{"formula": "K2TaNbO6", "sg": "R3m", "case": "biaxially strained by -2.25% in the (0001) plane, cell otherwise fixed", "xc": "DFT (PBE)", "strain-induced change in total energy [meV per atom]": 15.40, "⟨σ∥⟩ (tension positive) [GPa]": -9.003}
{"formula": "Ba2TiSnO6", "sg": "Fm-3m", "case": "biaxial ε∥ = +0.75%, (110) plane", "xc": "DFT (PBE)", "strain-induced change in total energy [meV per atom]": 1.296, "⟨σ∥⟩ (tension positive) [GPa]": 2.244}
{"formula": "RbAlO2", "sg": "Fd-3m", "case": "-0.8% biaxial strain in the (111) plane", "xc": "PET-OMAD-S (machine-learned potential)", "strain-induced change in total energy [meV per atom]": 1.436, "⟨σ∥⟩ (tension positive) [GPa]": -1.766}
{"formula": "Cd2ZnSSe2", "sg": "Cm", "case": "biaxial ε∥ = -2%, (100) plane", "xc": "r2SCAN meta-GGA", "strain-induced change in total energy [meV per atom]": 5.256, "⟨σ∥⟩ (tension positive) [GPa]": -1.549}
{"formula": "SnSSe", "case": "atomically thin sheet, +4.8% in-plane biaxial strain", "xc": "DFT (PBEsol)", "strain-induced change in total energy [meV per atom]": 43.34, "average in-plane stress σ2D (+ tensile, − compressive) [N/m]": 3.253}
{"formula": "Mo2SSe3", "case": "atomically thin sheet, +2% uniaxial strain along the shortest lattice vector", "xc": "DFT (PBE)", "strain-induced change in total energy [meV per atom]": 3.716, "uniaxial stress (tension positive) [N/m]": 1.982}
{"formula": "C", "sg": "Fd-3m", "case": "+1.5% biaxial strain in the (111) plane, other dimensions held", "xc": "non-SCC DFTB (tight binding)", "strain-induced change in total energy [meV per atom]": 10.42, "⟨σ∥⟩ (tension positive) [GPa]": 18.81}
{"formula": "ZrTiI8", "sg": "C2", "case": "biaxial ε∥ = -1.5%, (100) plane", "xc": "SevenNet-l3i5+D3(BJ) (machine-learned potential)", "strain-induced change in total energy [meV per atom]": 1.823, "⟨σ∥⟩ (tension positive) [GPa]": -0.543}